{"formula": "silicon (100) surface in the 2×1 reconstruction with one hydrogen atom bonded to each dimer atom", "case": "surface Si atom (bonded to 4 Si; 1.2 Å below the surface's top heavy atom; one of 8 alike)", "xc": "HSE06 ΔSCF on r2SCAN+rVV10 geometries", "Si 2p3/2 core-electron binding energy (CEBE) relative to vacuum after calibration to a single measured line [eV]": 103.94, "Si 2p3/2 binding energy shift relative to the substrate peak [eV]": 0.03}
{"formula": "pristine NiSi(010) in the Pnma setting with b as the smallest lattice parameter", "case": "surface Si atom (bonded to 4 Ni and Si, and to Cl of the adsorbate; 0.1 Å above the adsorbate-free surface's top heavy atom) beside reacted WOCl4 (split into Cl3OW (on Ni and Si) and Cl (on Si)), adsorbed at an areal density of 0.89/nm²", "xc": "RPBE ΔSCF on r2SCAN+rVV10 geometries", "remark": "its lab check passed, but had no case like this; the thin slab distorts; the surface is metastable, as it has a lower form; other products may be lower", "Si 2p3/2 binding energy (referenced to the Fermi level, calibrated to one measured line) [eV]": 99.86, "Si 2p3/2 binding energy shift relative to the substrate peak [eV]": 0.19}
{"formula": "bare β-Si3N4(0001)", "case": "surface Si atom (bonded to H and 3 N; 0.2 Å below the adsorbate-free surface's top heavy atom) beside reacted EtSH (split into C2H5S (on N and Si) and H (on Si)), coverage 0.67 per nm²", "xc": "PBEsol ΔSCF on r2SCAN+rVV10 geometries", "remark": "its lab check passed, but had no case like this; the surface is metastable, as it has a lower form; other products may be lower", "Si 2p3/2 core-level binding energy (CLBE, from the surface's pre-adsorption vacuum level, aligned to one measured peak) [eV]": 107.22, "Si 2p3/2 binding energy shift relative to the substrate peak [eV]": 0.49}
{"formula": "bare CoSi2(111), ending in a Si-Co-Si trilayer", "case": "surface Si atom (bonded to 2 Co, and to 2 Cl and Ta of the adsorbate; 0.9 Å above the adsorbate-free surface's top heavy atom) beside reacted TaCl5 (split into Cl3Ta (on Co and Si), Cl (on Si) and Cl (on Co and Si)), coverage 0.91 per nm²", "xc": "RPBE ΔSCF on r2SCAN+rVV10 geometries", "remark": "its lab check passed, but had no case like this; other products may be lower", "Si 2p3/2 binding energy (referenced to the Fermi level, calibrated to one measured line) [eV]": 100.22, "Si 2p3/2 binding energy shift relative to the substrate peak [eV]": 0.72}
{"formula": "pristine Ru(0001)", "case": "Si atom (in C2H6FSi; bonded to F and 2 C, and to Ru of the surface) of reacted SiMe3F (split into C2H6FSi (on Ru) and CH3 (on Ru)), adsorbed at an areal density of 0.99/nm²", "xc": "PBEsol ΔSCF on r2SCAN+rVV10 geometries", "remark": "its lab check passed, but had no case like this; other products may be lower", "Si 2p3/2 binding energy (referenced to the Fermi level, calibrated to one measured line) [eV]": 100.42}
{"formula": "bare W(110)", "case": "Si atom (bonded to 3 H and N, and to 2 W of the surface) of intact adsorbed trisilylamine, coverage 0.88 per nm²", "xc": "r2SCAN ΔSCF on r2SCAN+rVV10 geometries", "remark": "its lab check passed, but had no case like this; partly dissociated, with a bond stretched by over 18%; at best metastable, as a reacted form is lower", "Si 2p3/2 binding energy (referenced to the Fermi level, calibrated to one measured line) [eV]": 100.52}
{"formula": "dehydrated a-SiO2 (strained, exposed Si sites, 1.4 free OH nm⁻²)", "case": "surface Si atom (bonded to 3 O, and to O of the adsorbate; 1.5 Å below the adsorbate-free surface's top heavy atom) beside reacted BuPO3H2 (split into C4H10O3P (on Si) and H (on O)), adsorbed at an areal density of 0.69/nm²", "xc": "HSE06 ΔSCF on r2SCAN+rVV10 geometries", "remark": "its lab check passed, but had no case like this; one small patch, and a learned potential made the glass; the surface is metastable, as it has a lower form; other products may be lower", "Si 2p3/2 core-level binding energy (CLBE, from the surface's pre-adsorption vacuum level, aligned to one measured peak) [eV]": 109.21, "Si 2p3/2 binding energy shift relative to the substrate peak [eV]": 0.36}
{"formula": "bare C54-TiSi2(001)", "case": "surface Si atom (bonded to 2 Si and 4 Ti, and to Co of the adsorbate; level with the adsorbate-free surface's top heavy atom; one of 2 alike) beside intact adsorbed CoCp2, coverage 0.64 per nm²", "xc": "RPBE ΔSCF on r2SCAN+rVV10 geometries", "remark": "its lab check passed, but had no case like this; the thin slab distorts; the surface is metastable, as it has a lower form; partly dissociated, with a bond stretched by over 18%", "Si 2p3/2 binding energy (referenced to the Fermi level, calibrated to one measured line) [eV]": 99.16, "Si 2p3/2 binding energy shift relative to the substrate peak [eV]": 0.09}
{"formula": "bare α-Al2O3(0001)", "case": "Si atom (bonded to N and 3 C) of intact adsorbed SiMe3(NMe2), coverage 0.73 per nm²", "xc": "HSE06 ΔSCF on r2SCAN+rVV10 geometries", "remark": "its lab check passed, but had no case like this", "Si 2p3/2 core-level binding energy (CLBE, from the surface's pre-adsorption vacuum level, aligned to one measured peak) [eV]": 106.24}
{"formula": "hydroxyl-covered monoclinic HfO2(-111) with OH densities of 2.3 nm⁻² (terminal) and 2.3 nm⁻² (bridging)", "case": "Si atom (bonded to 3 C and Cl) of intact adsorbed SiMe3Cl, adsorbed at an areal density of 0.76/nm²", "xc": "PBEsol ΔSCF on r2SCAN+rVV10 geometries", "remark": "its lab check passed, but had no case like this; at best metastable, as a reacted form is lower", "Si 2p3/2 core-level binding energy (CLBE, from the surface's pre-adsorption vacuum level, aligned to one measured peak) [eV]": 106.68}
{"formula": "AlN(10-10) (clean surface)", "case": "Si atom (in SiH3; bonded to 3 H, and to N of the surface) of reacted SiH4 (split into SiH3 (on N) and H (on Al)), adsorbed at an areal density of 1.08/nm²", "xc": "r2SCAN ΔSCF on r2SCAN+rVV10 geometries", "remark": "its lab check passed, but had no case like this; other products may be lower", "Si 2p3/2 core-level binding energy (CLBE, from the surface's pre-adsorption vacuum level, aligned to one measured peak) [eV]": 106.30}
{"formula": "bare TiN(100)", "case": "Si atom (in C3H9Si; bonded to 3 C, and to N of the surface) of the adsorbed product of the step SiMe3Cl → SiMe3* + Cl*, coverage 0.86 per nm²", "xc": "r2SCAN ΔSCF on r2SCAN+rVV10 geometries", "remark": "its lab check passed, but had no case like this; the product may have lower forms", "Si 2p3/2 binding energy (referenced to the Fermi level, calibrated to one measured line) [eV]": 101.61}
{"formula": "pristine am-InGaZnO4 surface", "case": "Si atom (in C6H16NSi; bonded to 2 H and N, and to O of the surface) of reacted SiH3(NiPr2) (split into C6H16NSi (on Ga and O) and H (on Zn)), adsorbed at an areal density of 0.86/nm²", "xc": "HSE06 ΔSCF on r2SCAN+rVV10 geometries", "remark": "its lab check passed, but had no case like this; one small patch, and a learned potential made the glass; other products may be lower", "Si 2p3/2 core-level binding energy (CLBE, from the surface's pre-adsorption vacuum level, aligned to one measured peak) [eV]": 107.70}
{"formula": "Si0.5Ge0.5(100)-(2×1), with one H on each dimer atom", "case": "surface Si atom (bonded to H, Si and Ge, and to C of the adsorbate; level with the adsorbate-free surface's top heavy atom) beside reacted AlEt3 (split into C4H10Al (on Ge) and C2H5 (on Si)), coverage 0.82 per nm²", "xc": "PBEsol ΔSCF on r2SCAN+rVV10 geometries", "remark": "its lab check passed, but had no case like this; one random arrangement of the alloy; other products may be lower", "Si 2p3/2 core-level binding energy (CLBE, from the surface's pre-adsorption vacuum level, aligned to one measured peak) [eV]": 104.48, "Si 2p3/2 binding energy shift relative to the substrate peak [eV]": 0.40}
{"formula": "bare RuAl(110)", "case": "Si atom (bonded to 3 H and N) of intact adsorbed SiH3(NiPr2), coverage 1.00 per nm²", "xc": "RPBE ΔSCF on r2SCAN+rVV10 geometries", "remark": "its lab check passed, but had no case like this; at best metastable, as a reacted form is lower; the hole is probably overscreened in this small cell; a charge-transfer final state, so the main line may lie higher", "Si 2p3/2 binding energy (referenced to the Fermi level, calibrated to one measured line) [eV]": 101.14}